With r2SCAN, we obtain for Ti6MoAl5 [Cmmm] a formation energy of -0.37 eV/atom.